First-principles data

r2SCAN-D4//ωB97X-D3(BJ) run on gaseous Hf(NEt2)4, name: tetrakis(diethylamido)hafnium (remark: not checked against measurements) finished: vertical IE = 6.41 eV, first adiabatic ionization energy = 6.41 eV
CCSD(T)//ωB97X-D3(BJ) run on gaseous La(OH), name: hydroxolanthanum (remark: not checked against measurements; not a one-electron transition, so may not be a spectrum's first strong band) finished: vertical IE = 5.54 eV
B2GP-PLYP-D3(BJ)//ωB97X-D3(BJ) run on gaseous Ga(O2CH)2, name: bis(formato)gallium (remark: not checked against measurements) finished: vertical IE = 8.60 eV, first adiabatic ionization energy = 7.08 eV, vertical electron affinity EA_v = 1.49 eV, adiabatic EA with rearrangement of the anion = 2.63 eV, vertical detachment energy of the rearranged anion = 3.72 eV
PBE0-D3(BJ)//ωB97X-D3(BJ) run on gaseous Fe(acac)2, name: bis(acetylacetonato)iron (remark: not checked against measurements) finished: vertical IE = 7.02 eV, first adiabatic ionization energy = 6.64 eV, EA_adiab = 0.16 eV
r2SCAN-D4//ωB97X-D3(BJ) run on gaseous Ru(chd), name: (1,3-cyclohexadiene)ruthenium (remark: not checked against measurements) finished: vertical IE = 6.15 eV, first adiabatic ionization energy = 6.05 eV, vertical electron affinity EA_v = 0.45 eV, EA_adiab = 0.50 eV, E(neutral) − E(anion) at the anion's equilibrium geometry = 0.48 eV
B2GP-PLYP-D3(BJ)//ωB97X-D3(BJ) run on gaseous Sc(vinyl)Cl2, name: dichloro(vinyl)scandium (remark: not checked against measurements) finished: vertical IE = 10.24 eV, AIE (cation rearranges) = 9.05 eV, vertical electron affinity EA_v = 0.77 eV, adiabatic EA with rearrangement of the anion = 1.18 eV, vertical detachment energy of the rearranged anion = 1.57 eV
ωB97M-V//ωB97X-D3(BJ) run on gaseous InF3(NHMe2), name: (dimethylamine)trifluoroindium (remark: not checked against measurements) finished: vertical IE = 11.69 eV, adiabatic IE to a weakly bound cationic complex of fragments = 9.22 eV, EA_adiab = 1.22 eV, E(neutral) − E(anion) at the anion's equilibrium geometry = 2.49 eV
r2SCAN-D4//ωB97X-D3(BJ) run on gaseous C6F14, name: perfluorohexane (remark: this method's mean absolute error is over its lab check's limit) finished: vertical IE = 11.26 eV
ωB97M-V//ωB97X-D3(BJ) run on gaseous OH, name: hydroxyl radical (remark: not checked against measurements) finished: vertical IE = 13.08 eV, first adiabatic ionization energy = 12.98 eV, vertical electron affinity EA_v = 1.71 eV, E(neutral) − E(anion) at the anion's equilibrium geometry = 1.71 eV
r2SCAN-D4//ωB97X-D3(BJ) run on gaseous Ru(C4H6)(CO)3, name: (butadiene)tricarbonylruthenium (remark: not checked against measurements) finished: vertical IE = 8.37 eV, first adiabatic ionization energy = 7.73 eV, adiabatic EA with rearrangement of the anion = 0.73 eV, vertical detachment energy of the rearranged anion = 2.41 eV
r2SCAN-D4//ωB97X-D3(BJ) run on gaseous GaMe2(hfac), name: (hexafluoroacetylacetonato)dimethylgallium (remark: not checked against measurements) finished: vertical IE = 9.09 eV, first adiabatic ionization energy = 8.75 eV, vertical electron affinity EA_v = 1.38 eV, EA_adiab = 2.04 eV, E(neutral) − E(anion) at the anion's equilibrium geometry = 2.44 eV
PBE0-D3(BJ)//ωB97X-D3(BJ) run on gaseous MeSO3H, name: methanesulfonic acid finished: vertical IE = 11.52 eV, first adiabatic ionization energy = 10.66 eV
ωB97M-V//ωB97X-D3(BJ) run on gaseous SiPh, name: phenylsilicon (remark: not checked against measurements) finished: vertical IE = 6.57 eV, first adiabatic ionization energy = 6.37 eV, vertical electron affinity EA_v = 1.04 eV, EA_adiab = 1.12 eV, E(neutral) − E(anion) at the anion's equilibrium geometry = 1.10 eV
CCSD(T)//ωB97X-D3(BJ) run on gaseous CrH, name: chromium monohydride (remark: not checked against measurements) finished: vertical IE = 7.61 eV, first adiabatic ionization energy = 7.58 eV, vertical electron affinity EA_v = 0.49 eV
ωB97M-V//ωB97X-D3(BJ) run on gaseous SeCl, name: selenium monochloride (remark: not checked against measurements) finished: vertical IE = 9.42 eV, first adiabatic ionization energy = 9.33 eV, vertical electron affinity EA_v = 2.25 eV, E(neutral) − E(anion) at the anion's equilibrium geometry = 2.49 eV
B2GP-PLYP-D3(BJ)//ωB97X-D3(BJ) run on gaseous Ta(NtBu)(NMe2)3, name: (tert-butylimido)tris(dimethylamido)tantalum (remark: not checked against measurements) finished: vertical IE = 7.13 eV, first adiabatic ionization energy = 7.11 eV
ωB97M-V//ωB97X-D3(BJ) run on gaseous GeF4(PH3), name: tetrafluoro(phosphine)germanium (remark: not checked against measurements) finished: vertical IE = 11.60 eV, adiabatic IE to a weakly bound cationic complex of fragments = 9.64 eV, adiabatic electron affinity (optimised anion fragmented but still loosely held together) = 1.60 eV, VDE (fragmented anion, loosely held together) = 3.90 eV
PBE0-D3(BJ)//ωB97X-D3(BJ) run on gaseous Ge(CH2Ph)Cl3, name: (benzyl)trichlorogermane (remark: not checked against measurements) finished: vertical IE = 8.91 eV, first adiabatic ionization energy = 8.61 eV, EA_adiab = 1.44 eV, E(neutral) − E(anion) at the anion's equilibrium geometry = 3.18 eV
B2GP-PLYP-D3(BJ)//ωB97X-D3(BJ) run on gaseous SiF2Br, name: bromodifluorosilyl radical (remark: not checked against measurements) finished: vertical IE = 9.74 eV, vertical electron affinity EA_v = 1.76 eV, EA_adiab = 2.68 eV, E(neutral) − E(anion) at the anion's equilibrium geometry = 3.51 eV
B2GP-PLYP-D3(BJ)//ωB97X-D3(BJ) run on gaseous AlCl(NHtBu), name: (tert-butylamido)chloroaluminium (remark: not checked against measurements) finished: vertical IE = 7.90 eV, AIE (cation rearranges) = 6.57 eV, vertical electron affinity EA_v = 1.12 eV, EA_adiab = 1.61 eV, E(neutral) − E(anion) at the anion's equilibrium geometry = 2.08 eV
ωB97M-V//ωB97X-D3(BJ) run on gaseous Si(CF3)4, name: tetrakis(trifluoromethyl)silane (remark: not checked against measurements; probably too low, as the hole spreads too widely) finished: vertical IE = 12.85 eV
PBE0-D3(BJ)//ωB97X-D3(BJ) run on gaseous TaI3, name: tantalum triiodide (remark: not checked against measurements; a ground state's spin is unsure) finished: vertical IE = 7.08 eV, first adiabatic ionization energy = 6.99 eV, EA_adiab = 1.96 eV
CCSD(T)//ωB97X-D3(BJ) run on gaseous InHBr2, name: dibromohydridoindium (remark: not checked against measurements) finished: vertical IE = 10.53 eV, first adiabatic ionization energy = 9.94 eV, vertical electron affinity EA_v = 0.52 eV, EA_adiab = 1.77 eV, E(neutral) − E(anion) at the anion's equilibrium geometry = 2.73 eV
B2GP-PLYP-D3(BJ)//ωB97X-D3(BJ) run on gaseous In(NH2)3, name: triamidoindium (remark: not checked against measurements) finished: vertical IE = 8.98 eV, first adiabatic ionization energy = 8.36 eV, EA_adiab = 0.47 eV, E(neutral) − E(anion) at the anion's equilibrium geometry = 1.26 eV